1. amorphous InGaZnO₄, Zn atom (bonded to 4 O at 1.89 to 2.07 Å), defect-free, quenched sample 4: LAK on r2SCAN geometries (remark: such values missed their lab check; a learned potential made the glass) nuclear quadrupole coupling constant C_Q of ⁶⁷Zn -19.6 MHz